Calculated properties

Task: estimate the PBEsol result for randomly placed Sc atoms on Al sites in Al2Sc (Fd-3m) (5.9 per 100 lattice sites, or 9% of the Al sites).
Answer: shortest distance from Sc to the nearest Sc 2.66 Å, shortest distance from Sc to the nearest Al 2.69 Å and shortest distance from Al to the nearest Al 2.59 Å